DFT results

Within RPBE//rev-vdW-DF2, atomic C adsorbed on Al-terminated θ-CuAl2(001) (remark: the same calculation in rev-vdW-DF2 missed its lab check) is found to have a formation energy (against CH4(g) and H2(g)) of 2.09 eV.
Within harmonic transition-state theory on RPBE//rev-vdW-DF2, H2* + Cl* → HCl* + H* on an Si-terminated tetragonal-phase MoSi2(112) slab is found to have a log10 of the forward rate constant in s⁻¹ (200 °C, per site at unit coverages) of -3.5, a log10 of the forward rate constant in s⁻¹ (300 °C, per site at unit coverages) of -1.3, a log10 of the forward rate constant in s⁻¹ (400 °C, per site at unit coverages) of 0.3 and a log10 of the backward rate constant in s⁻¹ (300 °C, per site at unit coverages) of 7.7.
Within r²SCAN+rVV10, the band of the Si-O stretch of OH bonded to Si (mixed with the motion of the slab's own bonds; the higher in wavenumber of 2 such; 3 modes per cell) on NH2/OH/NH-terminated amorphous Si2N2O (1.7, 3.4 and 3.4 groups/nm², respectively) (1.2 nm² cell) (remark: not checked against measurements; one small patch, and a learned potential made the glass) is found to have an infrared intensity (per cell, field normal to the surface) of 170 km/mol.
a substrate-free HfO2 film with a thickness of 6 cation layers, cut parallel to the (001) plane of the polar Pca21 crystal (polar axis c, with 1 × (OH⁻ added on the positive face and H⁺ added on the negative face) per 26 Å² cell) was studied in r²SCAN+rVV10 (remark: the same calculation in HSE06 missed its lab check; sensitive to the arrangement of H; the k-mesh can miss a band edge), where its ionisation energy (from the bulk band edge, polarization's positive face) equals 6.93 eV and its ionisation energy (from the bulk band edge, polarization's negative face) equals 6.82 eV.
A Rh substitutional on Ga (Rh_{Ga}) in GaN (net spin 2 μB at charge 0 and 3 μB at charge -1) was studied in DD-r²SCAN (remark: such values missed their lab check), where its vertical emission energy if radiative (electron capture at charge 0) equals 0.88 eV, its vertical photoionization energy (electron release from charge -1) equals 2.19 eV, its vertical emission energy if radiative (hole capture at charge -1) equals 1.50 eV and its vertical photoionization energy (hole release from charge 0) equals 2.81 eV.
A Zn atom (neighbours O at 1.81, 1.91 and 1.94 Å; nearest metal Zn at 2.97 Å; 2.58 Å from the defect) at interstitial H (charge +1; as a hydroxyl; nearest metals Ga at 2.5 Å, Ga at 2.5 Å, Zn at 2.6 Å, In at 2.9 Å and In at 3.2 Å) in low-density amorphous InGaZnO4 (4.75 g/cm³) was studied in LAK ΔSCF on r²SCAN geometries (remark: not checked against measurements; a learned potential made the glass; the structure isn't a minimum in HSE06; without the cell's charged background, about 0.2 eV higher per unit of positive charge), where its core-level Zn 2p binding-energy shift (relative to its element's mean in the defect-free film) equals 0.56 eV.
The Ge–vacancy pair (Ge_{Si}–V_{Si}) in Si (charge -1, spin 3/2, about C3v symmetry, nucleus: Si with 4 Si at 2.36 to 2.37 Å, 3.94 Å from the atom with the most spin, mean of 3 alike) was studied in HSE06 hybrid DFT (remark: the ground state is unsure), where its net spin on the atom (in its Voronoi cell) equals 0.034 electrons, its net s spin on the atom (in its PAW sphere) equals 0.003 electrons, its net p spin on the atom (in its PAW sphere) equals 0.012 electrons and its net d spin on the atom (in its PAW sphere) equals 0.001 electrons.
Within r²SCAN+rVV10, initially bare Ru(0001), after adsorbing 11.9 Cl per nm² (0.76 nm² cell) (remark: from a provisional projection) is found to have a mean ICOHP of the intact back bonds to Ru before the modification (surface Ru bonded to 2 Cl of the added atoms) of -1.57 eV and a mean ICOHP of the intact back bonds to Ru after the modification (surface Ru bonded to 2 Cl of the added atoms) of -1.45 eV.